{"compound": "YbAu2Si2", "space_group": "I4/mmm", "system": "(100) surface plane, 10.6 Å film", "method": "PBEsol+D3(BJ)", "remark": "doubtful", "DOS near E_F (about ±0.2 eV) [states/eV per atom]": 0.411}
{"compound": "TiTaB3", "space_group": "Cmcm", "system": "(001) surface, 9.2 Å film", "method": "HSE03", "DOS near E_F (about ±0.2 eV) [states/eV per atom]": 0.275}
{"compound": "Pd8AuIn2", "space_group": "C2/m", "system": "(100) surface plane, 13.4 Å film", "method": "SG4", "DOS near E_F (about ±0.2 eV) [states/eV per atom]": 0.637}
{"compound": "Fe4Co", "space_group": "P-3m1", "method": "DFT (r2SCAN)", "DOS near E_F (about ±0.2 eV) [states/eV per atom]": 1.298}